First-principles data

We ran WC on Nb2Cr2CN2 in Imm2 and found that its density of states within about 0.2 eV of the Fermi level is 0.549 states/eV per atom, its spin polarisation near the Fermi level is 20.19 % and its largest spin moment on one atom is 2.264 μB.